Within HSE06, Au2Zn2In (space group I4/mmm) is found to have a calculated band-gap energy of 0.00 eV.